ZrGeO4 (zirconium germanate) in P-42_1m by PBE, of the electrons alone => refractive index 2.241, birefringence magnitude 0.132
ordered BaHf0.75Ti0.25O3 in Im-3m by r2SCAN, of the electrons alone, at long wavelengths => refractive index 2.165, birefringence magnitude 0.000
GaBr2O4(ClO2) in P1 by r2SCAN, of the electrons alone, at long wavelengths => refractive index 1.710, birefringence magnitude 0.364
LaAcO3 in P3m1 by r2SCAN, of the electrons alone, at long wavelengths => refractive index 2.077, birefringence magnitude 0.009
KSb2(PO4)(SO4)2 in P-1 by r2SCAN, of the electrons alone, at long wavelengths => refractive index 1.737, birefringence magnitude 0.128
LiZnSb (lithium zinc antimonide) in F-43m by r2SCAN, of the electrons alone, at long wavelengths => refractive index 3.530, birefringence magnitude 0.000
MoTeSe in Pnma by r2SCAN, of the electrons alone, at long wavelengths => refractive index 3.619, birefringence magnitude 1.621
LiCaAlN2 in P2_1/c by r2SCAN, of the electrons alone, at long wavelengths => refractive index 2.195, birefringence magnitude 0.078
CaFe2O4-type strontium yttrium oxide by r2SCAN, of the electrons alone, at long wavelengths => refractive index 1.964, birefringence magnitude 0.048
NaAlF4 in Pnc2 by r2SCAN, of the electrons alone, at long wavelengths => refractive index 1.364, birefringence magnitude 0.011
Li3Sc(BO3)2 in P1 by r2SCAN, of the electrons alone, at long wavelengths => refractive index 1.734, birefringence magnitude 0.079
CsVTeO6 in C2 by HSE06, of the electrons alone, at long wavelengths => refractive index 2.043, birefringence magnitude 0.097